First-principles data

## amorphous In-Ga mixed oxide with a molar In-to-Ga ratio of 1:2, O atom (bonded to 3 Ga; 3.77 Å from the defect) at interstitial H (charge -1; as H on metal; nearest metals In at 1.9 Å, In at 1.9 Å, Ga at 2.7 Å, Ga at 2.8 Å and Ga at 3.3 Å)
LAK on r2SCAN geometries results
remark: such values missed their lab check; a learned potential made the glass; usually not the lowest form at this charge
¹⁷O C_Q: 4.48 MHz